PBE+D3(BJ) run on BiNbSe4 [P2/m], +4.5% biaxial strain in the (100) plane, other dimensions held finished: nearest-neighbor distance averaged over all atoms = 2.670 Å, shortest Nb–neighbor distance in the first coordination shell = 2.589 Å, largest Nb–ligand distance in the first coordination shell = 2.664 Å
PBE run on ordered Cd0.5Zn0.5Se0.5Te0.5 [P3m1], +2.25% biaxial strain in the (11-20) plane, other dimensions held finished: nearest-neighbor distance averaged over all atoms = 2.618 Å, shortest Zn–neighbor distance in the first coordination shell = 2.527 Å, largest Zn–ligand distance in the first coordination shell = 2.721 Å
PBE run on ordered Ta0.5Nb0.5N [P-6m2], on the lattice of TaNbC2 finished: nearest-neighbor distance averaged over all atoms = 2.273 Å, ⟨d⟩ from the N site to its 6 NNs = 2.276 Å
PBE run on Pt3Pb2TeS [R3m], -1.5% uniaxial strain along [0001], other dimensions held finished: nearest-neighbor distance averaged over all atoms = 2.548 Å, shortest S–neighbor distance in the first coordination shell = 2.327 Å, largest S–ligand distance in the first coordination shell = 2.327 Å
PBE run on Ni2CoFe2Mn [P2/m], +1.6% uniaxial strain along [010], other dimensions held finished: nearest-neighbor distance averaged over all atoms = 2.470 Å, shortest Co–neighbor distance in the first coordination shell = 2.495 Å, largest Co–ligand distance in the first coordination shell = 2.949 Å
PBE run on MgGeO3 [Cm], +3% shear strain between [010] and [100] finished: nearest-neighbor distance averaged over all atoms = 1.845 Å, shortest O–neighbor distance in the first coordination shell = 1.733 Å, largest O–ligand distance in the first coordination shell = 2.199 Å
PBEsol run on ordered Sn0.5Ge0.125Si0.375 [R3m], +1% biaxial strain in the (0001) plane, other dimensions held finished: nearest-neighbor distance averaged over all atoms = 2.568 Å, shortest Ge–neighbor distance in the first coordination shell = 2.549 Å, largest Ge–ligand distance in the first coordination shell = 2.657 Å
r²SCAN run on Nb3Mo3C4 [P4mm], +1.6% biaxial strain in the (001) plane, other dimensions held finished: nearest-neighbor distance averaged over all atoms = 2.103 Å, shortest Nb–neighbor distance in the first coordination shell = 2.115 Å, largest Nb–ligand distance in the first coordination shell = 2.251 Å
LDA run on InGaSe2 [I4/mcm], +2.4% uniaxial strain along [100], other dimensions held finished: nearest-neighbor distance averaged over all atoms = 2.592 Å, shortest In–neighbor distance in the first coordination shell = 3.104 Å, largest In–ligand distance in the first coordination shell = 3.340 Å
r²SCAN run on Nb4KO5F [P4/mmm], +3.6% shear strain between [100] and [001] finished: nearest-neighbor distance averaged over all atoms = 2.162 Å, shortest F–neighbor distance in the first coordination shell = 2.196 Å, largest F–ligand distance in the first coordination shell = 2.196 Å
PBEsol run on Al2GaPt2 [P3m1], on the lattice of Ni2GaAl2 finished: nearest-neighbor distance averaged over all atoms = 2.359 Å, ⟨d⟩ from the Pt site to its 11 NNs = 2.547 Å
r²SCAN run on YCl3 [P6_3/m], -2.4% uniaxial strain along [0001], other dimensions held finished: nearest-neighbor distance averaged over all atoms = 2.736 Å, shortest Y–neighbor distance in the first coordination shell = 2.736 Å, largest Y–ligand distance in the first coordination shell = 3.010 Å
PBEsol run on ordered Cd0.5Hg0.5S0.5Te0.5 [P3m1], -1.5% biaxial strain in the (0001) plane, other dimensions held finished: nearest-neighbor distance averaged over all atoms = 2.582 Å, shortest S–neighbor distance in the first coordination shell = 2.497 Å, largest S–ligand distance in the first coordination shell = 2.594 Å
LDA run on WTiC2 [R-3m], on the lattice of ZrWC2 finished: nearest-neighbor distance averaged over all atoms = 2.226 Å, ⟨d⟩ from the Ti site to its 6 NNs = 2.238 Å
PBEsol run on AlGa5N5P [P3m1], +0.75% shear strain between [1-100] and [11-20] finished: nearest-neighbor distance averaged over all atoms = 1.970 Å, shortest Al–neighbor distance in the first coordination shell = 1.897 Å, largest Al–ligand distance in the first coordination shell = 1.962 Å
PBE run on FeMoLa2Ge2 [P-4m2], on the lattice of La2MoFeSi2 finished: nearest-neighbor distance averaged over all atoms = 2.740 Å, ⟨d⟩ from the Ge site to its 4 NNs = 2.576 Å
PBEsol run on Mg3Zn4O7 [Imm2], +1.5% shear strain between [010] and [100] finished: nearest-neighbor distance averaged over all atoms = 1.968 Å, shortest Mg–neighbor distance in the first coordination shell = 1.962 Å, largest Mg–ligand distance in the first coordination shell = 1.975 Å
PBEsol run on ordered MoSe0.5Te1.5, 2D sheet finished: nearest-neighbor distance averaged over all atoms = 2.613 Å, thickness d from the bottommost to the topmost atom = 3.684 Å, a = 3.434 Å, lattice parameter b = 5.941 Å, ⟨d⟩ from the Mo site to its 6 NNs = 2.660 Å
PBE run on ordered Mg0.5Zn0.5Se [P4/mmm], +2.25% shear strain between [110] and [001] finished: nearest-neighbor distance averaged over all atoms = 2.721 Å, shortest Zn–neighbor distance in the first coordination shell = 2.721 Å, largest Zn–ligand distance in the first coordination shell = 2.723 Å
PBEsol run on In6Se5S, sheet, +1.2% biaxial strain in its plane finished: nearest-neighbor distance averaged over all atoms = 2.613 Å, thickness d from the bottommost to the topmost atom = 5.325 Å, shortest S–neighbor distance in the first coordination shell = 2.541 Å, largest S–ligand distance in the first coordination shell = 2.541 Å
PBE run on Al4Ni3 [C2/m], +1% uniaxial strain along [001], other dimensions held finished: nearest-neighbor distance averaged over all atoms = 2.426 Å, shortest Ni–neighbor distance in the first coordination shell = 2.413 Å, largest Ni–ligand distance in the first coordination shell = 2.523 Å
PBEsol run on ordered Mg0.2Zn0.8S0.6Se0.4 [R3m], -2.4% biaxial strain in the (0001) plane, other dimensions held finished: nearest-neighbor distance averaged over all atoms = 2.322 Å, shortest Zn–neighbor distance in the first coordination shell = 2.291 Å, largest Zn–ligand distance in the first coordination shell = 2.411 Å
r²SCAN run on TaInCa2O6 [I4/m], on the lattice of Sr2InTaO6 finished: nearest-neighbor distance averaged over all atoms = 2.120 Å, ⟨d⟩ from the Ca site to its 8 NNs = 2.693 Å
PBE run on Co3Ni2Si10 [R-3m], -2.4% biaxial strain in the (11-20) plane, other dimensions held finished: nearest-neighbor distance averaged over all atoms = 2.257 Å, shortest Co–neighbor distance in the first coordination shell = 2.221 Å, largest Co–ligand distance in the first coordination shell = 2.312 Å